Calculated properties

| Crystal | System | Theory | Remark | Result |
|---|---|---|---|---|
| substitutional Te on the Si site at the GaP/Si(001) interface | 1.69 x 10^14 cm^-2 | HSE06 | - | substitutional impurity energy in the bulk of the silicon, referenced to the principal interfacial site 0.25 eV; energy at the substitutional site in the second Si atomic layer relative to the main interface site 0.00 eV; E(Si site, 1st atomic layer of Si) − E(main interface site) 0.08 eV |
| substitutional S on the Si site at the CoSi2(001)/Si(001) interface, sevenfold structure | 1.69 x 10^14 cm^-2 | r2SCAN | another sort of site lies lower; the contact is strongly strained; a lone dopant may differ; an idealized interface; this method failed its lab check | dopant energy on the Si lattice site in the second CoSi2 atomic layer from the interface, relative to the primary interface site 0.20 eV; E(Co site, bulk CoSi2) − E(main interface site) 0.58 eV; E(Si site, bulk CoSi2) − E(main interface site) 0.71 eV |
| Cl as an interstitial at the interface of InAs on GaSb(001) | 1.33×10¹⁴ per cm² | r2SCAN | - | energy at an interstitial site in the interface with respect to the main interfacial site 0.00 eV; relative energy of an interstitial in the bulk of InAs (main interface site as zero) 0.21 eV |
| substitutional Sb on the Ge site at the GeO2/Ge(111) interface | 1.79 x 10^14 cm^-2 | r2SCAN | another sort of site lies lower; energies inside the oxide are probably several eV too high; an idealized interface; this method failed its lab check | E(Ge site, bulk GeO2) − E(main interface site) 1.07 eV; E(O site, bulk GeO2) − E(main interface site) 0.33 eV |